Calculated properties

Y substituting for Al next to a vacant O site in alpha-Al2O3 (space group R-3c) (net spin 1 μB at charge +1 and 0 μB at charge 0) was studied in HISS (remark: such values missed their lab check), where its vertical emission energy if radiative (electron capture at charge +1) equals 2.91 eV, its vertical photoionization energy (electron release from charge 0) equals 5.94 eV, its vertical emission energy if radiative (hole capture at charge 0) equals 3.50 eV and its vertical photoionization energy (hole release from charge +1) equals 6.54 eV.
Within DD-r2SCAN, Be substituting for Ga next to Zn substituting for Ga in hexagonal GaN (net spin 1 μB at charge +1 and 0 μB at charge 0) (remark: one charge is never the lowest (negative U); such values missed their lab check) is found to have a vertical emission energy if radiative (electron capture at charge +1) of 1.69 eV and a vertical photoionization energy (hole release from charge +1) of 2.00 eV.